Task: estimate the transition-state theory on r2SCAN+rVV10 result for the reaction PH3(g) → PH2* + H* (dissociative adsorption) at the two atoms of the upper terrace's last dimer (bare Si and bare Si) on clean silicon (001) 2×1 surface with SB steps of the rebonded type (4.73 nm² cell) (remark: this method missed its lab check on barriers; a bare dimer is flat rather than buckled in some state; the steps were kept buckled, though a level form with spins is lower in some methods).
Answer: log10(k/s⁻¹) from the adsorbed state at 1000 °C 9.3